| Formula | Space group | Method | ΔH<sub>f</sub> [eV atom⁻¹] |
|---|---|---|---|
| CrCu<sub>2</sub>AgO<sub>4</sub> | C2/c, No. 15 | PBE+U | -1.08 |